First-principles data

r²SCAN+D3(BJ) gives Bi2In2S5O in P1 (remark: doubtful: it includes the strain energy of another functional's geometry) an energy of mixing from BiInO3 and BiInS3 in the R-3 structure of 39.51 meV/atom.